Simulation summary

| formula | system | functional | remark | bond dissociation energy D_0 [eV] |
|---|---|---|---|---|
| F atom loss from gaseous BF2(NH3) to form BF(NH3) | - | r2SCAN-D4//ωB97X-D3(BJ) | not checked against measurements; a ligand is only loosely held, with no true bond | 5.98 |
| the gas-phase dissociation GeCl2(CO) → GeCl(CO) + Cl | - | ωB97M-V//ωB97X-D3(BJ) | not checked against measurements | 3.86 |
| Cl atom loss from gaseous TiFCl2 to form TiFCl | - | B2GP-PLYP-D3(BJ)//ωB97X-D3(BJ) | not checked against measurements | 4.66 |
| H atom loss from gaseous SiH2Br2 to form SiHBr2 | - | ωB97M-V//ωB97X-D3(BJ) | not checked against measurements | 3.82 |
| Br atom loss from gaseous SiHClBrI to form SiHClI | - | ωB97M-V//ωB97X-D3(BJ) | not checked against measurements | 3.84 |
| dissociation of gaseous CF3CH2CH3 into CF3CH2 and CH3 | parent molecule: 1,1,1-trifluoropropane | B2GP-PLYP-D3(BJ)//ωB97X-D3(BJ) | not checked against measurements | 3.88 |
| gas-phase dissociation SiEtCl2 → SiCl2 + C2H5 | - | r2SCAN-D4//ωB97X-D3(BJ) | not checked against measurements | 1.96 |
| gas-phase dissociation nPrCHO → nPr + HCO | parent molecule: butanal | CCSD(T)//ωB97X-D3(BJ) | not checked against measurements | 3.53 |